First-principles data

| Formula | Space group | Case | lab value | Theory | Remark | Result |
|---|---|---|---|---|---|---|
| AgZnInSe3 | C2221 | - | - | r2SCAN+rVV10, without spin-orbit coupling, over all directions | - | m_e* 0.10 mₑ |
| LiGdS2 | R-3m | - | - | DFT-HSE06 | - | theoretical band-gap energy 2.83 eV |
| Ca6Al2O | C2/m | - | - | DFT-HSE06 | without scattering by electrons or spins, k-mesh untested; metallic, and in good metals electrons carry most of the heat; the lattice part leaves out scattering by electrons, so may be too high | κ_lat (a axis, 300 K, HSE06 BTE) 1.90 W/m-K; κ_lat along the b axis at 300 K from the phonon Boltzmann equation in HSE06 1.61 W/m-K; phonon thermal conductivity along c at 300 K from Boltzmann transport calculations with the HSE06 hybrid functional 1.62 W/m-K; average lattice thermal conductivity without isotope scattering at 300 K from the Boltzmann transport equation using HSE06 1.77 W/m-K; phonon thermal conductivity in the direction of highest conductivity at 300 K from HSE06 Boltzmann transport calculations 2.06 W/m-K |
| Ho2O3 | Ia-3 | - | formation enthalpy -1880.7 kJ/mol (C-type, 298 K) | r2SCAN+rVV10 | - | formation energy -4.00 eV atom⁻¹ |
| Ga5GeAs3Te(001) slab | P1 | - | - | r2SCAN+rVV10 | - | surface energy per unit area 0.92 J m-2 |
| TiSn2O6(110) slab | P42/mnm | - | - | DFT-r2SCAN | - | E_vac − E_VBM 7.69 eV |
| hafnium indium carbide MAX phase | - | - | - | DFT-r2SCAN | - | majority-minus-minority spin polarisation of the current 0.00 %; lowest intraband plasma frequency over all polarization directions 2.07 eV; free-carrier plasma frequency along the direction where it is highest 4.94 eV; electron mean free path–resistivity product λρ_0 20.3 10⁻¹⁶ Ω m²; ρλ along the best axis 15.1 10⁻¹⁶ Ω m²; ρλ along the worst axis 67.7 10⁻¹⁶ Ω m² |
| CuNiO2 | C2/m | - | - | HSE06, on the structure from r2SCAN+U, of the electrons alone, at long wavelengths | - | birefringence Δn 0.360; refr. index 2.349 |
| Ag2CdSiTe2Se2 | C2 | - | - | DFT-HSE06 | - | theoretical E_g^dir 1.27 eV |
| MgGa2GeN4 | I-42m | - | - | Boltzmann equation in r2SCAN+rVV10 | - | r2SCAN BTE coherent share of κ_lat at 300 K 0.12 %; highest-to-lowest directional ratio of lattice thermal conductivity κ_l at 300 K obtained by solving the BTE with r2SCAN force constants 1.01; lattice thermal conductivity along the least conductive direction at 300 K (BTE, r2SCAN) 91.58 W/m-K; mean relative phonon linewidth at 300 K (BTE, r2SCAN) 0.40 %; lattice thermal conductivity (κ_xx + κ_yy + κ_zz)/3 at 300 K (r2SCAN, BTE) 91.94 W/m-K; average κ_lat (r2SCAN+vdW, 300 K, grain size 20 nm) 10.67 W/m-K |
| Sc3MgNi4(01-18) slab | R-3m | no spin | - | DFT-r2SCAN | - | workfunction 3.70 eV |
| Cs2Cu2Sb2Se5 | P-1 | - | - | r2SCAN+rVV10 | - | formation energy -0.66 eV atom⁻¹ |